Computed values

r2SCAN predicts that Sr2AgPdNi8 [P-6m2] has a density of 7.701 g/cm^3, a mean NN distance of 2.545 Å, a lattice parameter a of 5.163 Å, a c of 8.023 Å and a mean separation ⟨d⟩ between nickel and its 6 closest neighbors of 2.472 Å.